Calculated properties

At the rev-vdW-DF2 level, the Si2Cl6 adsorption complex on clean Rh(111) (coverage 1.01 × 10¹⁴ cm⁻², molecular state) (remark: at best metastable, as a reacted form is lower in r2SCAN+rVV10) shows a shortest interfacial Cl-Rh bond, adsorbate Cl to substrate Rh of 2.52 Å.